Simulation summary

According to DFT (PBE), I1 N2 P1 Ta2 (space group Pc, #7) has an average of the 2 shortest interatomic distances from the I site of 2.947 Å. According to DFT-LDA, S1 Se2 Sn3 (space group Immm, #71) has a lowest Γ-point phonon frequency excluding acoustic modes (imaginary reported as negative) of -58.10 cm-1.